Simulation summary

| crystal | space group | functional | result |
|---|---|---|---|
| Al3Ge | Cmcm, #63 | DFT (r2SCAN) | volume 18 Å³/atom |
| K3LiCuSiAs3 | P-6, #174 | r2SCAN+rVV10 | density 3.22 g/cm³; energy above competing phases 35 meV/atom; cohesive energy 3.03 eV/atom |